orthorhombic Au5 Fe2 Si1 (space group Pbam, #55) by DFT-HSE06 (remark: not the ground state) => ΔE_f 0.0 eV atom⁻¹
tetragonal B1 Ba1 N1 Pd1 (space group P4/nmm, #129) by PET-OMat-S (machine-learned potential) => bulk modulus 93 GPa
orthorhombic Be4 Cd1 S2 Se3 (space group Imm2, #44) by r2SCAN+rVV10 => volume per atom 18 Å3/atom
monoclinic Al2 S2 Se3 (space group Cm, #8), -2% [010] uniaxial strain by r2SCAN+D3(BJ) (remark: doubtful) => m_h* (harmonic average over directions) 1.195 mₑ
tetragonal Pt4 Rh1 Sc5 (space group P4/mmm, #123) by MS2 (remark: doubtful: it includes the strain energy of another functional's geometry) => ΔE_f -1.2 eV atom⁻¹
orthorhombic Nb1 Te3 (space group Cmcm, #63) by vdW-DF-cx => computed band gap 0.0 eV
orthorhombic Bi1 O7 Y3 (space group Cmcm, #63) by LAK (remark: doubtful: it includes the strain energy of another functional's geometry) => ΔE_f -3.0 eV atom⁻¹
triclinic Ba1 O12 Sc2 Te4 (space group P-1, #2), -3.6% [100] uniaxial strain by sX-LDA => computed band gap 4.5 eV
GeSeTe, sheet by DFT-PBEsol (remark: without LO-TO splitting) => highest Γ-point phonon frequency 251 cm⁻¹
orthorhombic Mg3 Mo1 N3 (space group Cmcm, #63) by r2SCAN-L => volume per atom 11 Å3/atom
tetragonal Au1 Pd2 Tl1 (space group P42/mmc, #131) by DFT-PBEsol => electronic density of states near the Fermi level (within about 0.4 eV) 0.367 states/eV per atom
monoclinic Bi4 Hf1 Pt4 Zr2 (space group C2, #5) by DFT-r2SCAN => relative energy vs. I-42m ordering 4.122 meV per atom
trigonal N3 Ti1 V1 Zr1 (space group P3m1, #156), ε_biax = -3% in the (11-20) plane by DFT (LDA) => electronic density of states near the Fermi level (within about 0.2 eV) 0.498 states/eV per atom, strain energy per atom 33.84 meV per atom, ⟨σ_∥⟩ (tension positive) -19.11 GPa
monoclinic Ag8 Sn3 (space group C2/m, #12) by SevenNet-0 (machine-learned potential) => polycrystalline shear modulus in the Voigt-Reuss-Hill approximation 9.21 GPa, Young's modulus (Voigt–Reuss–Hill average) 26.44 GPa, VRH Poisson's ratio 0.435, polycrystalline P-wave velocity 2.933 km/s, aggregate shear-wave velocity V_S 0.996 km/s, Debye characteristic temperature from elastic data 124.6 K
tetragonal Hf1 Mn1 Pd1 (space group I4mm, #107) by DFT-r2SCAN (remark: not the ground state) => electronic density of states near the Fermi level (within about 0.2 eV) 0.572 states/eV per atom, average electron speed at the Fermi level 4.513 10⁵ m/s, degree of spin polarisation around E_F -36.62 %, polycrystalline shear modulus in the Voigt-Reuss-Hill approximation 54.50 GPa, Young's modulus (Voigt–Reuss–Hill average) 143.4 GPa, C11 176.7 GPa
trigonal Hf2 S4 Se6 Sn3 (space group P3m1, #156), ε_biax = -1.5% in the (0001) plane by rev-vdW-DF2 => strain energy per atom 4.986 meV per atom, ⟨σ_∥⟩ (tension positive) -2.164 GPa